DFT results

the reaction CHCCCHCHO* → CHCCCHCO* + H* on Rh(100) / harmonic transition-state theory on rev-vdW-DF2 (remark: this method missed its lab check on barriers) / log10 of the forward rate constant in s⁻¹ (200 °C) 10.3 / log10 of the forward rate constant in s⁻¹ (300 °C) 10.8 / log10 of the forward rate constant in s⁻¹ (400 °C) 11.1 / log10 of the backward rate constant in s⁻¹ (300 °C, per site at unit coverages) 5.7
the reaction SiH2I2* → SiH2I* + I* on Ni-terminated δ-Ni2Si(100) (axes b < a < c) precovered with 5.7 CO per nm², 1.05 nm² cell / harmonic transition-state theory on rev-vdW-DF2 (remark: this method missed its lab check on clean surfaces' barriers; the layer rearranges into a higher form than its reference, and a lower one may exist) / log10 of the backward rate constant in s⁻¹ (300 °C, per site at unit coverages) 2.5 / log10 of the reaction probability per collision from the gas (300 °C, if the layer doesn't block it) 0.0
WSe2, recoiling Se atom, 2H polytype, bonded to 3 W, 150-atom cell at 0 K, at r2SCAN+rVV10's lattice, kicked about 3° off [000-1], 128° from pointing at a bonded neighbour, on a line that passes 0.2 Å from the W atom 4.9 Å ahead / r2SCAN molecular dynamics (remark: not checked against measurements) / threshold displacement energy (for any lasting damage) 44.8 eV / threshold displacement energy (for a Frenkel pair, not necessarily of the struck atom) 44.8 eV
adsorbed atomic I on Si-terminated Mo₃Si(110) precovered with 7.4 × 10¹⁴ Br atoms/cm², 1.35 nm² cell / RPBE//rev-vdW-DF2 (remark: the same calculation in rev-vdW-DF2 missed its lab check on clean surfaces; the layer rearranges into a higher form than its reference, and a lower one may exist) / adsorption energy (negative if bound) -0.50 eV / change in adsorption energy from the clean surface (positive if weaker) 1.53 eV
bare AlN(10-10), reaction PH3(g) → PH2* + H* (dissociative adsorption; PH2 goes to the Al atom and H to the N atom) at two top atoms that face each other across a trough (bare Al and bare N), 1.23 nm² cell / HSE06-D3(BJ)//r2SCAN+rVV10 (remark: its k-points omit Γ, so the gap may be too wide) / theoretical gap of the thin slab with its surface states (before the step) 4.16 eV / highest occupied level of the slab (before the step, relative to vacuum) -6.33 eV / lowest unoccupied level of the slab (before the step, relative to vacuum) -2.16 eV / theoretical gap of the thin slab with its surface states (at the transition state) 3.84 eV / theoretical gap of the thin slab with its surface states (with the products adsorbed) 3.28 eV
the gas-phase ligand exchange PtHCl(CO)2 + SiH4 → PtH2(CO)2 + SiH3Cl / PW6B95-D3(BJ)//ωB97X-D3(BJ) (remark: not checked against measurements) / transition-state enthalpy at 298 K (relative to the separated reactants, singlet path, step 2 of 2) 71.2 kJ/mol
α-Al₂O₃ (R-3c), interstitial F atom (Fᵢ), charge +1, no free-carrier scattering, 1e20 defects/cm³, averaged over directions / HSE06 (partly with r2SCAN force constants) + T-matrix and Boltzmann transport (remark: the same calculation in r2SCAN missed its lab check on dopants that give free carriers; the defect's scattering is probably a little low; may not be converged in the phonon mesh) / lattice thermal conductivity at 300 K (free paths limited by boundaries to 20 nm) 10.7 W/(m K) / lattice thermal conductivity at 300 K (free paths limited by boundaries to 100 nm) 16.4 W/(m K) / lattice thermal conductivity at 300 K (free paths limited by boundaries to 1000 nm) 23.4 W/(m K)
wurtzite GaN (P63mc), Ca on Ga's site next to F on N's site, in its lowest form at each charge / HSE06 (remark: it may have changed its form; a charge isn't stable at this strain; not checked against measurements) / change in formation energy at +2% biaxial strain in the (001) plane (charge -1, Fermi level at the valence band top) -693 meV
amorphous In-Ga mixed oxide with a molar In-to-Ga ratio of 2:1, O atom (of a hydroxyl; neighbours In at 2.23 Å (which has 6 O), In at 2.26 Å (5 O); H at 0.971 Å; 0.97 Å from the defect) at interstitial H (charge +1; as a hydroxyl; nearest metals In at 2.6 Å, In at 2.6 Å, In at 2.8 Å, Ga at 2.8 Å and Ga at 3.0 Å), 1 eV broadening, energy scale calibrated to ZnO's measured peak / r2SCAN with a full core hole (remark: not checked against measurements; a learned potential made the glass) / peak cross-section of the O K-edge absorption (1st of 3 peaks) 1.24 Mb / peak cross-section of the O K-edge absorption (2nd of 3 peaks) 1.20 Mb / peak cross-section of the O K-edge absorption (3rd of 3 peaks) 0.38 Mb
beta-Ga₂O₃ (C2/m), Ba replacing Ga (BaGa), tetrahedral Ga site, charge -1, no free-carrier scattering, 1e20 defects/cm³, averaged over directions / r2SCAN + T-matrix and Boltzmann transport (remark: this method missed its lab check on dopants that give free carriers; the defect's scattering is probably a little low) / lattice thermal conductivity at 300 K (with only the defect's force-constant change) 11.6 W/(m K)
monoclinic HfO₂, Lu-La pair (LuHf–LaHf), charge -1, spin 1/2, about C1 symmetry, nucleus: Lu with 7 O at 2.13 to 2.47 Å, part of the defect, 2.14 Å from the atom with the most spin / r2SCAN on HSE06 geometries (remark: this charge is never the stable one; the isotropic part lacks core polarization) / isotropic ¹⁷⁵Lu hyperfine coupling a -39.9 MHz / axial ¹⁷⁵Lu hyperfine coupling b (A∥ = a + 2b) 4.68 MHz
clean Pt(111) single-crystal surface, ordered monolayer of the alkyne C8H6 (R-C≡CH → RCC* + ½ H2, R = phenyl), 5 molecules per nm², 2 per cell / BEEF-vdW on rev-vdW-DF2 geometries (remark: this kind of calculation missed its lab check; such changes were mostly too negative; includes a rearrangement of the surface) / change in work function on coating -2.37 eV